- LiBaSb (P63/mmc), Na substituting for Li, 1 in 8: PBEsol+D3(BJ) (remark: doubtful: it includes the strain energy of another functional's geometry) energy of substitution 0.52 eV
- α-Cl<sub>2</sub>Mg (R-3m), ultrathin sheet, layer number N = 1: PET-OMat-S+D3(BJ) (machine-learned potential) formation energy -2.11 eV/atom
- Co2NiAl5 (R-3m): DFT-PBEsol average DOS within approximately ±0.4 eV of the Fermi level 0.823 states/eV per atom, spin polarization P close to the Fermi level -45.49 %, Voigt–Reuss–Hill shear modulus 51.80 GPa, VRH Young's modulus 135.2 GPa, c<sub>11</sub> 199.9 GPa, c<sub>12</sub> 92.11 GPa
- CoInRhTi (I-4m2), V<sub>Rh</sub><sup>0</sup> center, supercell size: 32 atoms, reference: pure elements: MACE-MPA-0 (machine-learned potential) formation enthalpy 1.32 eV
- Cd<sub>6</sub>Ru (Fm-3m): PET-OMat-S (machine-learned potential) formation energy 0.06 eV/atom
- Ca3PtGa3Sn2 (P-62m): DFT (r2SCAN) mean atomic volume 22.5 Å3/atom
- NbTaW<sub>2</sub> (110) surface (P4/mmm), film 6.8 angstroms in thickness: vdW-DF3-opt1 average DOS within approximately ±0.2 eV of the Fermi level 0.984 states/eV per atom
- AlAuHf (11-20) surface (P-6m2), film 11.0 angstroms in thickness: PET-OMat-S (machine-learned potential) surface energy σ 1.57 J/m^2
- Ca2LaNbO6 (Pc), Cl substituting for O (site 6 of 6), 1 in 24: DFT (r2SCAN) net μ<sub>spin</sub> per cell 1 Bohr magnetons, largest single-site spin moment (m<sub>max</sub>) 0.454 Bohr magnetons
- Co<sub>2</sub>Ni<sub>8</sub>Pt (100) surface (C2/m), film 6.1 angstroms in thickness: hybrid DFT (HSE06) (remark: doubtful: it includes the strain energy of another functional's geometry) surface energy σ 1.89 J/m^2
- BMg<sub>3</sub>N<sub>3</sub> (P6<sub>3</sub>/mmc), Mn<sub>Mg</sub> center (3-fold site), sublattice concentration 1/24: DFT (r2SCAN) net μ<sub>spin</sub> per cell 5 Bohr magnetons, largest single-site spin moment (m<sub>max</sub>) 4.035 Bohr magnetons
- Al<sub>3</sub>Mo<sub>2</sub>Zn<sub>9</sub> (P-3m1): vdW-DF-cx average DOS within approximately ±0.4 eV of the Fermi level 0.273 states/eV per atom